- MgZn2Se3 (No. 156): PET-MAD-S 1.6 (machine-learned potential) (remark: without LO-TO splitting) maximum zone-center phonon frequency (no LO-TO splitting) 318 cm^-1
- RbZnScBr6 (P312): DFT-PBEsol VRH shear modulus G 6.07 GPa, VRH Young's modulus 16.09 GPa, elastic tensor component C11 32.20 GPa, elastic tensor component C12 14.59 GPa, elastic tensor component C13 10.63 GPa
- CuPdAs (No. 216): PET-OMat-S (machine-learned potential) min. optical phonon freq. at Γ (imag. as negative) 122.6 cm^-1
- NaIn3P2Se2 (No. 115): DD-r²SCANH theoretical minimum vertical band gap 1.931 eV
- SnGeS4 (I-4), +4.5% biaxial strain in the (100) plane: sX-LDA theoretical minimum vertical band gap 2.687 eV, E_strained − E_unstrained 19.00 meV/atom, ⟨σ∥⟩ (tension positive) 2.215 GPa
- CsCu3S2 (C2/m), on the lattice of TlCu3S2: PET-OMat-S (machine-learned potential) (remark: without LO-TO splitting) maximum zone-center phonon frequency (no LO-TO splitting) 323 cm^-1
- Ba2GeTe2F2 (No. 115): PET-MAD-S 1.6 (machine-learned potential) volume per atom 29 Å3/atom
- NaTbO2 (No. 141): HISS largest local spin magnetic moment μ_spin 5.908 μB
- KIBr2 (No. 194): DFT (LDA) (remark: without LO-TO splitting) maximum zone-center phonon frequency (no LO-TO splitting) 217 cm^-1
- MoRu3 (No. 194): DFT-PBEsol min. optical phonon freq. at Γ (imag. as negative) 123.6 cm^-1
- AgInS2O8 (No. 12): DFT-r2SCAN volume per atom 14 Å3/atom
- WPd2 (Immm): optPBE-vdW volume per atom 15 Å3/atom
- ordered Ba0.875Sr0.125Si2 (No. 6): DFT-r2SCAN E_f -0.5 eV/atom
- Mg4Cd2TeSe5 (P1), -1% uniaxial strain along [001]: DFT-HSE06 theoretical band gap 2.7 eV
- Na5H4F (No. 12): DFT-PBEsol direction-averaged hole mass mh (harmonic mean) 1.607 m0
- ordered InTe0.25Se0.5S0.25 (No. 8), under biaxial strain of -4.5% in the (100) plane: rVV10 (remark: without LO-TO splitting) maximum zone-center phonon frequency (no LO-TO splitting) 268 cm^-1
- ZnMoO4 (C2/c): r²SCAN+D3(BJ) direction-averaged hole mass mh (harmonic mean) 1.748 m0
- HfVPtS6 (P3m1), on the lattice of HfNbPtS6: DFT (LDA) magnetic moment per atom 0.1 μB/atom
- CoAuAgIn2 (No. 156): DFT-PBEsol elastic tensor component C13 65.50 GPa, elastic tensor component C33 172.3 GPa, elastic tensor component C44 34.98 GPa, largest local spin magnetic moment μ_spin 1.069 μB, polycrystalline Poisson's ratio ν (Hill average) 0.363, longitudinal sound speed in the polycrystalline material 3.703 km s⁻¹
- Hf3Nb5Ru4 (No. 139), uniaxial strain ∥ [001]: +1%: vdW-DF average DOS within approximately ±0.4 eV of the Fermi level 0.822 states/eV per atom
- LuSbSe (I4/mmm): DFT-PBEsol (remark: without LO-TO splitting) maximum zone-center phonon frequency (no LO-TO splitting) 170 cm^-1
- CuAl (No. 62), lattice parameters set to AuAl values: DFT-PBEsol mean nearest-neighbour (NN) spacing 2.570 angstrom, ⟨d⟩ from the Cu site to its 10 NNs 2.798 angstrom
- Ga6As5Sb (No. 25): GFN1-xTB (tight binding) (remark: without LO-TO splitting) maximum zone-center phonon frequency (no LO-TO splitting) 233 cm^-1
- FeRh2Pb (I4/mmm): PBEsol+DMFT largest lasting magnetic moment of any d shell in the paramagnetic regime 2.882 μB, largest instantaneous d-shell moment m_inst 3.004 μB